Computed values

At the r²SCAN level, half-Heusler LiCdP shows a B0 of 59 GPa. When YPO4 (I41/amd) is measured, the density is 4.307 g/cm³ (xenotime (zircon type), 299 K, X-ray density, X-ray diffraction). At the r²SCAN level, xenotime yttrium(III) phosphate shows a D_calc of 4.25 g/cm³ and a cohesive energy per atom of 6.45 eV atom⁻¹.